Calculated properties

rev-vdW-DF2 run on HCHO adsorbed on a (0001) ruthenium surface already carrying 2.5 acetylacetonate groups per square nanometer, 1.59 nm² cell, acac: acetylacetonate finished: minimum adsorbate–surface C–Ru distance = 2.13 angstrom, minimum adsorbate–surface O–Ru distance = 2.15 angstrom, longest C-H bond length in the adsorbate = 1.11 angstrom, C–O bond distance in the adsorbate = 1.41 angstrom